DFT results

Formula; Symmetry; Case; Method; Remark; Result
MgAcSiBr; R-3m; on the lattice of MgAcGeBr; HSE06+D3(BJ); -; frequency of the lowest Γ-point optical mode (negative values denote imaginary frequencies) 38.96 1/cm
Cu₂GeTe₃; Imm2; -; r2SCAN; -; frequency of the lowest Γ-point optical mode (negative values denote imaginary frequencies) 48.70 1/cm
Ga₃B₂P₃Sb₂; R3m; -; r2SCAN; -; frequency of the lowest Γ-point optical mode (negative values denote imaginary frequencies) 42.63 1/cm
RhNiSi₂; P4mm; -; PBEsol; -; frequency of the lowest Γ-point optical mode (negative values denote imaginary frequencies) 165.0 1/cm
B₃PAsSb; Imm2; at p = 3 GPa; PBEsol; -; "frequency of the lowest Γ-point optical mode (negative values denote imaginary frequencies) 137.4 1/cm; direction-averaged lattice contribution to the thermal conductivity at 300 K 200.7 W/m·K; directionally averaged lattice thermal conductivity at 300 K without isotope scattering 241.1 W/m·K"
B2 TiRu; Pm-3m; +2.25% shear strain between [001] and [110]; PET-OMAD-S (machine-learned potential); -; frequency of the lowest Γ-point optical mode (negative values denote imaginary frequencies) 210.5 1/cm
GaSeBr; P2₁/m; -; SevenNet-0+D3(BJ) (machine-learned potential); doubtful: it relaxed to a cell whose proportions differ from the given one's by over 8%; frequency of the lowest Γ-point optical mode (negative values denote imaginary frequencies) 48.41 1/cm
hexagonal WC; P-6m2; +3% biaxial strain in the (11-20) plane, other dimensions held; r2SCAN; -; frequency of the lowest Γ-point optical mode (negative values denote imaginary frequencies) 465.4 1/cm